{"compound": "TbCd₂Sn", "space_group": "P4/mmm", "method": "r2SCAN+rVV10", "density [g/cm³]": 8.96, "signed distance to the hull of all other phases (positive above) [meV/atom]": -35, "electronic density of states at the Fermi level N(EF) [per eV per atom]": 0.29}